Computed values

r2SCAN meta-GGA gives Y₂SiO₅ [Pnma, #62] a percent change in lattice parameter a per 1% change in volume of 0.38, a Δb/b (%) per 1% ΔV/V of 0.27 and a percent change in lattice parameter c per 1% change in volume of 0.35.
r2SCAN meta-GGA predicts that ZrMn₂ [P6₃/mmc, #194] has a percent change in lattice parameter a per 1% change in volume of 0.33 and a percent change in lattice parameter c per 1% change in volume of 0.33.
r2SCAN+rVV10 gives PaCl4 [I41/amd] a percent change in lattice parameter a per 1% change in volume of 0.16 and a percent change in lattice parameter c per 1% change in volume of 0.68.
r2SCAN meta-GGA gives FeB-type YNi [Pnma, #62] a percent change in lattice parameter a per 1% change in volume of 0.42, a Δb/b (%) per 1% ΔV/V of 0.15 and a percent change in lattice parameter c per 1% change in volume of 0.43.
r2SCAN+rVV10 predicts that In₂AlAs₃ [I4̄m2, #119] has a percent change in lattice parameter a per 1% change in volume of 0.33 and a percent change in lattice parameter c per 1% change in volume of 0.34.
r2SCAN meta-GGA predicts that BaCaAl4O8 [Imm2] has a percent change in lattice parameter a per 1% change in volume of 0.40, a Δb/b (%) per 1% ΔV/V of 0.26 and a percent change in lattice parameter c per 1% change in volume of 0.34.
r2SCAN meta-GGA gives La3Cr2N6 [I4/mmm] a percent change in lattice parameter a per 1% change in volume of 0.32 and a percent change in lattice parameter c per 1% change in volume of 0.37.
r2SCAN+U predicts that Mn₂(PO₄)F [C2/c, #15] has a percent change in lattice parameter a per 1% change in volume of 0.33, a Δb/b (%) per 1% ΔV/V of 0.33 and a percent change in lattice parameter c per 1% change in volume of 0.31.